We ran r2SCAN+rVV10 on the reaction [C6H6N]* + HfCp(OMe)3 → OMe* + [C6H6N]Hf(C5H5)(OMe)2 (HfCp(OMe)3 = (cyclopentadienyl)trimethoxohafnium) at a full inhibitor layer of aniline (bound by aniline + OH* → C6H6N* + H2O; 4.2 per nm²), less one molecule per cell, on amorphous HfO2 with 6.7 OH/nm² (1.19 nm² cell) (remark: not checked against measurements; in the adsorbed product the ligand only bridges to the surface; one patch of a glass that a learned potential made) and found that its final-state energy with products adsorbed, relative to reactants at infinite separation is -0.65 eV.
We ran rev-vdW-DF2//r2SCAN+rVV10 on the reaction O-[C3H9Si]* + NiCp2 → O-Ni(C5H5)* + [C3H9Si]C5H5 (NiCp2 = bis(cyclopentadienyl)nickel) at a full inhibitor layer of (dimethylamino)trimethylsilane (bound by SiMe3(NMe2) + H* → SiC3H9* + C2H7N; 2.8 per nm²), less one molecule per cell, on amorphous SiO2 with 4.1 OH/nm² (1.45 nm² cell) (remark: not checked against measurements; includes a rearrangement of the surface; one patch of a glass that a learned potential made; the slab has a lower form) and found that its overall reaction energy, separated reactants to separated products is 1.80 eV.